Zn2TiO4 (space group P4322), Al on Zn's site, site 4a at 0 0.24 0 by r2SCAN with HSE06 band edges (remark: further charges may be stable) → ε(+/0) − E$_v$ 3.54 eV, E$_c$ − ε(+/0) 0.62 eV
ordered Cd$_{0.8}$Zn$_{0.2}$Te (space group R3m), tellurium vacancy, Wyck. 3a, frac. coords. 0 0 0.15, most defect-favoring growth limit by r2SCAN+rVV10 with HSE06 band edges (remark: further charges may be stable) → energy of defect formation with the Fermi level at the gap centre 1.83 eV
BiSiTe$_3$ (space group R-3) by r2SCAN+rVV10 → exfoliation energy per unit area 16.2 meV/Å^2, layer exfoliation energy (ΔE$_{exf}$) 75 meV atom⁻¹, monolayer ionization potential 5.52 eV
Pb$_{0.75}$Cr$_{0.25}$S (space group Fm-3m), randomly mixed alloy by r2SCAN+rVV10 → average magnitude of the local Cr spin moment (atomic spheres) 3.42 Bohr magnetons